Simulation summary

| formula | symmetry | system | method | remark | E_surf [J/m^2] | measured |
|---|---|---|---|---|---|---|
| In3P2As | P3m1, #156 | (11-20)-oriented surface, 8.3 Å thick layer | r2SCAN | doubtful: it includes the strain energy of another functional's geometry | 0.6 | - |
| ordered Sb2Se1.5Te1.5 | C2/m, #12 | (0 1 0)-oriented surface, 6.2 Å thick layer | revPBE | doubtful: it includes the strain energy of another functional's geometry | 0.3 | - |
| Li3Bi | P63/mmc, #194 | (0001)-oriented surface, 8.5 Å thick layer | r²SCAN+D3(BJ) | doubtful: it includes the strain energy of another functional's geometry | 0.5 | - |
| wurtzite BP | P63mc, #186 | (10-10)-oriented surface, 11.0 Å thick layer | PET-OMat-S (machine-learned potential) | - | 1.6 | - |
| In2AlP2As | Cm, #8 | (0 1 0)-oriented surface, 8.2 Å thick layer | SevenNet-l3i5+D3(BJ) (machine-learned potential) | - | 0.8 | - |
| α-cristobalite GeO2 | - | (0 0 1)-oriented surface, 11.0 Å thick layer | PBE+D3(BJ) | - | 1.6 | - |
| high-temperature clinoenstatite (MgSiO3) | C2/c | (001) surface, 5.0 Å film | SevenNet-0 (machine-learned potential) | - | 1.0 | - |
| Mg2AsI | R3m, #160 | (11-20)-oriented surface, 11.2 Å thick layer | r2SCAN | doubtful: it includes the strain energy of another functional's geometry | 0.4 | - |
| Ni | - | (1 1 1)-oriented surface, 8.1 Å thick layer | PBE | - | 1.9 | Ni (Fm-3m): mean surface energy = 1.81 J/m² (solid at melting point) |
| In3GaAlAs5 | R3m | (11-20) surface, 6.3 Å film | MACE-MPA-0 (machine-learned potential) | - | 0.5 | - |
| MoP2 | C2/m, #12 | (1 0 0)-oriented surface, 3.7 Å thick layer | r2SCAN | doubtful: it includes the strain energy of another functional's geometry | 1.5 | - |
| TiAl | P4/nmm | (100) surface, 8.4 Å film | PBEsol | - | 1.6 | - |
| Fe2Ni | P-3m1, #164 | (0001)-oriented surface, 4.8 Å thick layer | MACE-MPA-0 (machine-learned potential) | - | 2.3 | - |
| Li2ZnGe | F-43m, #216 | (1 1 0)-oriented surface, 10.8 Å thick layer | PBEsol | - | 0.8 | - |
| BiS2 | C2/m, #12 | (0 0 1)-oriented surface, 22.0 Å thick layer | r2SCAN | doubtful: it includes the strain energy of another functional's geometry | 0.2 | - |
| Ni2AsBi | P-6m2, #187 | (11-20)-oriented surface, 3.8 Å thick layer | PBEsol | - | 0.6 | - |
| TaPtSi2 | Pmn21, #31 | (1 0 0)-oriented surface, 5.2 Å thick layer | PBE | doubtful: it includes the strain energy of another functional's geometry | 1.7 | - |
| ordered Ga0.5Al0.5Sb | R3m, #160 | (11-20)-oriented surface, 6.5 Å thick layer | PBE+D3(BJ) | doubtful: it includes the strain energy of another functional's geometry | 0.8 | - |
| NaCl-type SrTe | - | (1 1 0)-oriented surface, 4.7 Å thick layer | PET-OMat-S (machine-learned potential) | - | 0.5 | - |
| CuCrS2 | R3m | (11-20) surface, 6.9 Å film | vdW-DF2 | doubtful: it includes the strain energy of another functional's geometry | 0.7 | - |
| tetragonal SnP | - | (1 0 0)-oriented surface, 9.7 Å thick layer | PET-OMAD-S (machine-learned potential) | - | 0.7 | - |
| ZrMoN2 | P-6m2, #187 | (11-20)-oriented surface, 3.7 Å thick layer | revPBE | doubtful: it includes the strain energy of another functional's geometry | 1.3 | - |
| Al2GaAs3 | Imm2, #44 | (0 1 0)-oriented surface, 18.3 Å thick layer | RPBE | doubtful: it includes the strain energy of another functional's geometry | 0.7 | - |
| LiTiO2 | P4/mmm, #123 | (1 1 0)-oriented surface, 10.5 Å thick layer | PBE | - | 0.7 | - |